Calculations on the (100) surface of TaWGe2Si2 in C2/m (8.2 Å film) with r2SCAN yield a work function φ of 4.43 eV.
Calculations on a sheet of Janus PtSSe (5 layers) with PBE+D3(BJ) yield an avg. NN distance rNN of 2.448 Å, a thickness between the outermost atoms of 21.58 Å and a mean interlayer distance of 4.764 Å.
Experiment gives HfN (Fm-3m) a work function of 3.7 eV. With r2SCAN+D3(BJ)-ATM, we obtain for the (001) surface plane of δ-hafnium(III) nitride (4.5 Å film) a work function φ of 2.73 eV.
Calculations on Hg substituting for In in Ag9In2Sn in P-3m1 (25% Hg) with SCAN yield a DOS within ~0.4 eV of EF of 0.284 states/eV per atom.
With optB86b-vdW, we obtain for a sheet of 3R-MoSSe (3 layers) (remark: doubtful) a CBM depth below vacuum of 3.77 eV.
With PET-OMAD-S (machine-learned potential), we obtain for the (001) surface plane of tetragonal tin difluoride (8.2 Å film) a surface energy σ of 0.11 J/m².
Measurements on bulk Sb2Se1.5Te1.5 (alloy) find an optical gap of 0.09 eV (optical properties). Calculations on a sheet of Sb₄Se₃Te₃ in Cm (3 layers) with PBE+D3(BJ) (remark: doubtful: the gap is so narrow that the bands may be crossed or inverted) yield a calculated Eg of 0.13 eV.
Calculations on a neutral N-site vacancy (site 1 of 2) in β-trisilicon tetranitride in P6₃/m (28-atom cell, Si-rich) with PBEsol yield an E_f of 3.32 eV.
With PBEsol, we obtain for Zn-site Au in ZnMgGe₂O₆ in R3 (1 in 4) an a of 4.996 Å, a cell length c of 13.99 Å, a doped-site bond distance d_avg, averaged over the 3 nearest neighbours of 2.154 Å and a relative change in mean atomic volume of 2.222 %.
With LDA, we obtain for a neutral Sr-site vacancy in Mg₂Sr in P6₃/mmc (36-atom cell) an average outward displacement of the defect's nearest neighbors of -0.008 Å and a displacement d_max of the most displaced host atom of 0.219 Å.
With PBEsol, we obtain for the (100) surface plane of InSc₃N₄ in I4/mmm (9.0 Å film) a CBM depth below vacuum of 2.79 eV.
Calculations on TiHfSr₂O₆ in P4mm with PBEsol (remark: doubtful) yield a direction-averaged hole mass mh (harmonic mean) of 1.244 mₑ.